First-principles data

orthorhombic Ba2Sc2O5 in Pbam, point defect Cs_Ba, 1-in-8 replacement by HSE06 => calculated widest gap near the Fermi level 3.392 eV, calculated gap between filled and empty levels 0.433 eV, net spin moment of the cell 1 μB, largest spin moment on one atom 0.369 μB
rhombohedral barium bismuthate, point defect K_Bi (site 2 of 2), 1-in-8 replacement by HSE06 => calculated widest gap near the Fermi level 0.836 eV, calculated gap between filled and empty levels 0.000 eV
tetragonal Nb4Si3 in I4/mmm by r²SCAN => volume 16 Å³ per atom
tetragonal Ti2TaMn3 in P4/mmm, (101) surface plane, film 11.3 angstroms in thickness by AM05 (remark: doubtful) => density of states within about 0.2 eV of the Fermi level 1.107 states/eV per atom
monoclinic Mo2SSe2Te in Cm by rVV10 => volume 22 Å³ per atom
Fe5Co in P2/m by EAM (force field) => volume 12 Å³ per atom
trigonal Hf6CN2 in P-31m, (11-20) surface plane, film 11.1 angstroms in thickness by LDA => work function 3.4 eV
trigonal Hf4Ti2CN5 in P3m1, neutral point defect V_N (site 1 of 5), periodic cell with 48 atoms by r²SCAN => mean outward shift of the defect site's first shell of neighbours 0.110 Å, largest shift of a host atom 0.112 Å